Computed values

| compound | symmetry | theory | formation energy [eV per atom] |
|---|---|---|---|
| triclinic CsSeO4 | P-1 | HSE06 | -0.94 |